According to r2SCAN+rVV10, C<sub>26</sub>H<sub>22</sub>N<sub>4</sub>O<sub>6</sub> (P-1) has an n-type DOS effective mass of 6.4 m_e, an effective conduction band density of states (300 K) of 4.1e+20 cm^-3, a CB1–CB2 separation of 0.03 eV, a m<sub>h</sub>* (DOS) of 20 m_e, an effective density of states in the valence band at 300 K of 2.2e+21 cm^-3 and an E(VB) − E(VB−1) of 0.12 eV.
According to r²SCAN, intermetallic PdCu<sub>6</sub>Zn<sub>2</sub> (Immm) has a real part of the dielectric function at 633 nm of -15 and an absorptive part ε<sub>2</sub> of the complex permittivity for 633 nm light of 11.